Computed values

Q: What does HSE give for Ni1 O16 Ti7 (space group P1̄)?
A: The computed E_gap is 2.28 eV.

Q: What does G0W0 with spin-orbit coupling give for CsLiO (space group P21/c)?
A: The computed E_gap is 4.53 eV.

Task: estimate the HSE result for In2 Mg3 O12 Si3 (space group Ia3̄d).
Answer: computed E_gap 5.33 eV

Task: estimate the HSE result for As1 Cd1 In1 Te1 (space group Pmn2₁).
Answer: computed E_gap 0.74 eV

Q: What does HSE give for F1 O3 Sb1 Zn1 (space group Immm)?
A: The computed E_gap is 3.08 eV.

Q: What does HSE give for Li2 Pb1 S4 Zn1 (space group I4̄)?
A: The computed E_gap is 2.18 eV.

Task: estimate the HSE result for Ca1 La2 O6 Sn1 (space group R3̄).
Answer: computed E_gap 5.78 eV

Task: estimate the HSE result for BeF₂ (beryllium fluoride) (space group P1̄).
Answer: computed E_gap 10.44 eV

Task: estimate the HSE result for Ir1 Mg1 O8 Sb1 Sn1 Zn1 (space group P2).
Answer: computed E_gap 2.33 eV

Q: What does r²SCAN give for MgP₂O₆ (magnesium metaphosphate) (space group C2/c) (NM calculation)?
A: The computed E_gap is 6.70 eV.

Q: What does HSE give for Ca3 Gd1 Na1 O16 Pd11 (space group Cm)?
A: The computed E_gap is 0.70 eV.

Task: estimate the HSE result for Y2Hf5O13 (space group P1).
Answer: computed E_gap 6.10 eV

Measurements on Mg2SnS4 (Pnma) find a band gap of 2.05 eV (orthorhombic, approximate).
Task: estimate the HSE result for Mg2SnS4 (space group Pnma).
Answer: computed E_gap 3.25 eV

Task: estimate the HSE result for Al1 Ca1 La1 O6 Ti1 (space group R3).
Answer: computed E_gap 4.77 eV

Task: estimate the r²SCAN result for Nb1 O7 Y3 (space group C222₁).
Answer: computed E_gap 3.35 eV

Q: What does HSE give for As1 Ir2 S2 Sb1 (space group R3)?
A: The computed E_gap is 2.26 eV.